| crystal | system | method | remark | singlet TS enthalpy relative to isolated reactants (T = 298 K) [kJ mol⁻¹] |
|---|---|---|---|---|
| gas-phase silyl group transfer between InF3 and SiH4 producing In(SiH3)F2 and HF | - | PW6B95-D3(BJ)//ωB97X-D3(BJ) | not checked against measurements | 80.2 |
| gas-phase reaction Hf(CH3O)(MeCp)2(CH3) + Si(OH)(NH2)3 → Hf(OSi(NH2)3)(CH3O)(MeCp)2 + CH4 | second reactant: a molecular model of a silanol on nitride; surface modeled: silicon nitride | PW6B95-D3(BJ)//ωB97X-D3(BJ) | not checked against measurements | 17.3 |